Simulation summary

ωB97M-V/SMD//B3LYP-D4 run on aqueous cleavage of the Ti-N bond of Ti(OOH)(OH)2-NHTi(OH)3 (a cluster model of titanium nitride in peroxide) by H2O2 (keeping its O-O bond), with 3 extra explicit water molecules and 1 M etchant, route where the new group first attaches to the metal (remark: this method missed its lab check; the vibrations don't confirm a saddle; the metal has fewer neighbors than in many solids, so may react far more easily than its film; the metal may hold too few waters; ωB97M-V's barriers on metals are below measured ones; forms with a further bridge, which can be much lower, were left out) finished: base-10 logarithm of the per-bond Eyring rate in s⁻¹ at 25 °C and an etchant concentration of 1 mol L⁻¹ = 4.1